Simulation summary

Fe2Pd5 [C2/c], (001)-oriented surface, 10.5 Å slab by HISS (remark: doubtful: the result may have an error that comes from the set-up or the analysis) → maximum local spin moment 3.596 Bohr magnetons